First-principles data

Task: estimate the ωB97X-D3(BJ) result for gaseous La(NH2)⁺ (doublet, cation of: amidolanthanum).
Answer: zero-point energy 0.630 eV

Q: What does transition-state theory on optB88-vdW//r²SCAN+rVV10 give for the reaction O-H* + MoOCl4 → O-MoOCl3* + HCl at a full inhibitor layer of butylphosphonic acid (bound by BuPO3H2 + OH* → PC4H10O3* + H2O; 3.4 per nm²) on a-SiO2 with an OH site density of 4.1 sites/nm² (supercell area 1.45 nm², p_gas = 10 Pa) (remark: not checked against measurements; from a constrained structure, not a true saddle; one patch of a glass that a learned potential made; the slab has a lower form; the true top may be higher; with estimated vibrations)?
A: The log10 of the surface reaction rate constant relative to the adsorbed state, k in s⁻¹, T = 400 °C is -9.6.

Q: What does B3LYP-D4/C-PCM give for the second transition state in the aqueous cleavage of the Si-N bond of SiF3-N(SiH3)2 (a cluster model of silicon nitride) by HF with HCl (3 further explicit waters, etchant at 1 mol/L, its parts already together, associative path; at this point: H transfer)?
A: The Si(central)–N(leaving) bond length is 1.800 Å and the magnitude of the imaginary wavenumber is 1037 cm-1.

Task: estimate the rev-vdW-DF2//r²SCAN+rVV10 result for the reaction SiH3CH3(g) → SiH2CH3* + H* (dissociative adsorption) at the two atoms of the upper terrace's last dimer (bare Si and bare Si) on otherwise H-terminated Si(001)-(2×1) with rebonded SB steps (periodic surface cell, 4.73 nm²) (remark: not checked against measurements).
Answer: pre-reaction adsorption energy, negative when bound -0.33 eV and energy of the product relative to the separated reactants -2.11 eV

Q: What does r²SCAN ΔSCF on r²SCAN+rVV10 geometries give for a surface O atom (bonded to Ga, and to C of the adsorbate; 0.4 Å above the adsorbate-free surface's top heavy atom) beside intact adsorbed CoCp(CO)2 on bare a-InGaZnO4 surface (coverage = 0.86/nm2) (remark: its lab check passed, but had no case like this; one small patch, and a learned potential made the glass; a bond of the surface opens)?
A: The BE(O 1s) relative to E_vac of the surface prior to adsorption (single-line experimental calibration) is 537.41 eV, the ΔBE(O 1s) vs. the substrate peak is 1.37 eV, the initial-state O 1s chemical shift referenced to the substrate signal is 0.64 eV and the O 1s XPS shift due to final-state effects, measured from the substrate's own peak is 0.73 eV.

Q: What does ωB97M-V//r²SCAN+rVV10 give for the reaction BuCCH → C6H9* + H* (by C-H scission, opening one of the surface's Si-N bonds; BuCCH = 1-hexyne) on amorphous Si3N4, surface groups: 4.3 NH2/nm² + 4.3 NH/nm² (simulation cell cross-section 1.16 nm²) (remark: r2SCAN+rVV10 missed its lab check on barriers; its edge-sharing tetrahedra may be unusually reactive; one patch of a glass that a learned potential made; the slab has a lower form)?
A: The E_a from the adsorbed state is 1.62 eV and the transition-state level, with the zero of energy at the separated reactants is 0.79 eV.

Q: What does LAK on r²SCAN geometries give for an In atom (bonded to 5 O; 3.77 Å from the defect) at an O vacancy holding one H (charge +1; as H on metal; the missing O was bonded to 1 Ga and 3 Zn; nearest metals Zn at 1.7 Å, Zn at 1.9 Å, Zn at 2.1 Å, Ga at 2.7 Å and In at 3.5 Å) in amorphous phase of In-Ga-Zn-O with 1:2:1 cation stoichiometry (remark: such values missed their lab check, which had only other elements; a learned potential made the glass)?
A: The ¹¹⁵In nuclear quadrupole coupling constant (C_Q) is -122 MHz.

Task: estimate the PBEsol on r²SCAN geometries result for amorphous MgAl2O4 with one added Cu atom (+1 charge state, Fermi level at the middle of the gap, averaged over supercells using the most stable site in each) (remark: not checked against measurements; a learned potential made the glass).
Answer: heat of solution relative to bulk Cu 1.16 eV and dissolution energy with respect to a free Cu atom -2.92 eV

Q: What does optB88-vdW//rev-vdW-DF2 give for the reaction IrCl* → Ir* + Cl* on Al/Ir-terminated IrAl(110) (remark: the same calculation in rev-vdW-DF2 missed its lab check)?
A: The activation energy from the adsorbed reactant is 0.64 eV.

Q: What does one-shot HSE06 on r²SCAN+rVV10 orbitals and geometries give for a free-standing (001) film of 8 cation layers cut from tetragonal (P42/nmc) HfO2 (indexed on a 3.6 × 3.6 × 5.2 Å cell, in-plane lattice relaxed, with areas as cut, bare) (remark: not checked against measurements; the film left that phase as it relaxed, and what it became depends on the search)?
A: The surface excess energy per unit area relative to the parent crystal, averaged over both sides is 0.769 J/m^2 and the E − E(bulk monoclinic P21/c) is 308.0 meV per cation.

Q: What does r²SCAN-D4//ωB97X-D3(BJ) give for the gas-phase ion-pair formation e⁻ + Ta(vinyl)F4 → Ta(vinyl)F3⁺ + F⁻ + e⁻ (remark: not checked against measurements)?
A: The thermodynamic threshold (T = 0 K) is 9.67 eV.

Q: What does r²SCAN on r²SCAN+rVV10 geometries give for an I atom (bonded to C, and to Ti of the surface) of intact adsorbed EtI on bare TiN(100) (coverage 0.86 per nm²)?
A: The ground-state Bader charge of I is -0.06 e, the atoms-in-molecules (AIM) charge on I with the core vacancy present and its charge counted is 0.11 e and the increase in the adsorbate's Bader electron population with the core hole (an overestimate of the charge transfer) is 0.99.